[r2SCAN+rVV10] bare (110)-oriented Mo, band of the umbrella of CH3 bonded to C (one mode per cell) at the reacting site after the step EtSH → SEt* + H* (EtSH dissociates at a bond to H), cell covering 1.1 square nanometres (remark: not checked against measurements; the product may have lower forms): surface-normal component of the infrared intensity per cell = 0.0 km/mol
[rev-vdW-DF2//r2SCAN+rVV10] HCl on an initially clean (110) surface of GaP, coverage 0.80 per nm², reacted: split into Cl (on Ga) and H (on P), 1 Cl-H bond opened (remark: the same calculation in r2SCAN+rVV10 missed its lab check; other products may be lower): reactive chemisorption energy, gas-phase reference (negative = exothermic) = -1.25 eV
[ωB97M-V//PBE0-D3(BJ)] gas-phase reaction SeMe(NHtBu) → SeMe + NHtBu (remark: not checked against measurements): BDE at 298 K = 222.3 kJ/mol, reaction free energy at 298 K and 1 bar = 170 kJ/mol, reaction free energy at 500 K and 1 bar = 133 kJ/mol, reaction free energy at 700 K and 1 bar = 97 kJ/mol
[binary-encounter-Bethe (BEB) theory on Hartree-Fock orbitals with an ωB97M-V threshold] gaseous OsOF, name: fluorooxoosmium (remark: not checked against measurements; its ionization threshold is unsure; Hartree-Fock's electronic state may differ from DFT's): total ionisation cross section σ_ion for 70 eV electrons = 6.90 Å², total ionisation cross section σ_ion for 100 eV electrons = 7.05 Å², total ionisation cross section σ_ion for 200 eV electrons = 6.09 Å², total ionisation cross section σ_ion for 500 eV electrons = 3.85 Å², total ionisation cross section σ_ion for 1000 eV electrons = 2.41 Å²
[scalar-relativistic r2SCAN] an isolated pair of neutral Nb and Pd atoms, lowest electronic state found: energy separation of the two lowest-lying electronic configurations found at an internuclear distance of 0.9 Å = 0.68 eV, energy separation of the two lowest-lying electronic configurations found at an internuclear distance of 1 Å = 0.16 eV, energy separation of the two lowest-lying electronic configurations found at an internuclear distance of 1.1 Å = 0.03 eV, energy separation of the two lowest-lying electronic configurations found at an internuclear distance of 1.2 Å = 0.03 eV, energy separation of the two lowest-lying electronic configurations found at an internuclear distance of 1.3 Å = 0.26 eV, energy separation of the two lowest-lying electronic configurations found at an internuclear distance of 1.4 Å = 0.47 eV
[DD-PBE0] O interstitial in low-density amorphous InGaZnO4 (5.53 g/cm³), at a site where it rests at charge 0 as a peroxide ion, with O bonded to Zn at 2.06 Å, Ga at 2.23 Å, In at 2.43 Å, and O bonded to Zn at 2.03 Å, In at 2.19 Å (remark: a learned potential made the glass; not checked against measurements, and a related check on crystals missed; a single hole may be bound too weakly; one site in one model): correlation energy U including structural relaxation = 0.11 eV
[RPBE//rev-vdW-DF2] CH3CH2CH2(a) → CH3CHCH2(a) + H(a) on the Si-terminated (111) face of TiSi2, Strukturbericht C54 (remark: not checked against measurements): energy of reaction with all species adsorbed separately = 0.69 eV
[HSE06] quartz (silica) (P3_221), C substituting for O (CO), charge 0, spin 1, about C1 symmetry, nucleus: O with 2 Si at 1.61 to 1.62 Å, 2.73 Å from the atom with the most spin: oxygen-17 hyperfine interaction tensor eigenvalue closest to zero = -9.70 MHz, intermediate-magnitude principal value of the ¹⁷O hyperfine tensor = -10.6 MHz, ¹⁷O A-tensor eigenvalue of largest magnitude = -16.5 MHz, core spin-polarisation contribution to A_iso(¹⁷O) = 1.71 MHz
[transition-state theory on r2SCAN+rVV10] bare Ru(0001), reaction Ru(EtCp)2 → C14H17Ru* + H* (by C-H scission; Ru(EtCp)2 = bis(ethylcyclopentadienyl)ruthenium) at a full inhibitor layer of benzaldehyde (bound by benzaldehyde → C7H5O* + ½ H2; 2.5 per nm²), 1.57 nm² cell, gas at 10 Pa (remark: not checked against measurements; assumes that the H is carried off; the inhibitors move aside, over an unknown barrier; with estimated vibrations): log10(r_net / s⁻¹) per site at 150 °C, competing reactions neglected = -12.4, log10(r_net / s⁻¹) per site at 250 °C, competing reactions neglected = -10.3, log10(r_net / s⁻¹) per site at 350 °C, competing reactions neglected = -8.9
[PBE0-D3(BJ)/SMD//B3LYP-D4] cleavage of the Zr–O bond by aqueous HF2⁻ in the ZrF3-OZr(OH)3 cluster model of ZrO2, extra explicit waters: 3, etchant: 1 M, path: new group binds to the metal first (remark: this method missed its lab check; includes the metal's uptake of water; the metal may hold too few waters; forms with a further bridge, which can be much lower, were left out): Gibbs energy change ΔG for forming the prereaction complex from the separated reactants at 25 °C = -63.8 kJ/mol, Gibbs free energy of the first transition state (Zr-F bond formation and H transfer) relative to the separated reactants at 25 °C = -45.3 kJ/mol, ΔG of the first intermediate (bond unbroken, new non-aqua ligand on the metal) vs. separated reactants at 25 °C = -108.4 kJ/mol, Gibbs energy change from the separated reactants to transition state 2 (formation of the Zr–F bond accompanied by hydrogen transfer) at 25 °C = -71.3 kJ/mol, Gibbs free energy of the second intermediate (bond intact, new non-water ligand on the metal) relative to the separated reactants at 25 °C = -133.5 kJ/mol, free energy at 25 °C of the third activated complex (2 hydrogen transfers) with the separated reactants taken as zero = -103.2 kJ/mol
[r2SCAN+rVV10//rev-vdW-DF2] surface reaction Al(CH3)3Cl_ads → Al(CH3)2Cl_ads + CH3_ads at the Al/Co-terminated (110) surface of CoAl (remark: this method puts whole depositions too far uphill; the slab's lower magnetic state isn't used): energy of reaction with all species adsorbed separately = -1.18 eV
[ωB97X-D3(BJ)] gas-phase reaction MoOCl4 + Si(NH2)(OSiH3)3 → MoO(NH2)Cl3 + SiCl(OSiH3)3, second reactant: a molecular model of an amino group on oxide; surface modeled: silicon oxynitride: entropy of reaction at 298 K and 1 bar = 28.2 J/(mol K), ZPE contribution to the enthalpy of reaction = -0.9 kJ/mol
[HSE06-D3//r2SCAN+rVV10] CF2/a-Al2O3 (7.2 F nm⁻²), coverage 0.90 per nm², reacted: split into CF (on Al and O) and F (on Al), 1 C-F bond opened (remark: not checked against measurements; one small patch, and a learned potential made the glass; the surface is metastable, as it has a lower form; other products may be lower): reactive chemisorption energy, gas-phase reference (negative = exothermic) = -3.05 eV
[rev-vdW-DF2//r2SCAN+rVV10] Cu2O(100) with 5.6 bridging OH per nm² (a model of copper's native oxide), tetrakis(dimethylamido)hafnium adsorbed on a full inhibitor layer of ethanol (bound by EtOH + OH* → C2H5O* + H2O; 5.6 per nm²), less one molecule per cell,, 1.43 nm² cell (remark: not checked against measurements): adsorption energy for molecular (undissociated) adsorption, negative if favourable = -0.56 eV
[PBE0-D3(BJ)/SMD//B3LYP-D4] reaction in water in which the HO2⁻ anion oxidizes the Si–H bond of Si(OH)3-H, 1 M etchant, +3 explicit H2O, multi-step oxidation (remark: this method missed its lab check): Gibbs energy change ΔG for forming the prereaction complex from the separated reactants at 25 °C = -15.1 kJ/mol, Gibbs energy of activation Δ‡G for TS1 measured from the isolated reactants (formation of the Si-O bond, 25 °C) = 18.5 kJ/mol, Gibbs free energy of the intermediate (adduct) relative to the separated reactants at 25 °C = 6.3 kJ/mol, relative Gibbs energy of TS2 at 25 °C (forming H-O, breaking Si-H and O-O, transferring H, separated reactants = 0) = 39.3 kJ/mol, free energy of the product complex with respect to the isolated reactants at 25 °C = -448.4 kJ/mol
[rev-vdW-DF2//r2SCAN+rVV10] H-passivated Si(001)-2×1, except at the reaction site, with a single Sb atom in the closest non-bonded top-layer site of the same type, reaction Ge2H6(g) → GeH3* + GeH3* (dissociative adsorption) at the two atoms of one dimer (bare Si and bare Si), no H bonded to Sb, surface unit cell of 2.36 nm² (remark: not checked against measurements): adsorption energy before reaction (negative if bound) = -0.54 eV, energy change on going from the separated reactants to the product = -2.49 eV